First-principles data

compound & functional & remark & nearest-neighbor Si distance at the saddle point of the minimum-barrier hop [angstrom] & height above the topmost atom of the clean surface at the saddle point of the lowest-barrier hop [angstrom] & magnitude of the adatom's Hirshfeld spin moment at the transition state of the lowest-barrier hop [μ_B] \\
\hline
single Rh atom adsorbed on Si(111) with a monolayer of Cl (one atop each top-layer Si atom) & r²SCAN+rVV10 & the saddle lies beneath the surface; may depend on the cell and k-mesh & 2.33 & -4.03 & 0.00 \\